First-principles data

At the r²SCAN level, scandium impurity at the (10-11)[1-210] symmetric tilt boundary in hexagonal close-packed ruthenium (solute coverage of one atom per 0.66 nm²) (remark: not checked against measurements) shows a FS segregation energy with the solute staying at the site exposed by cleavage, substitutional site in bulk Ru as zero (negative = bound) of -1.37 eV.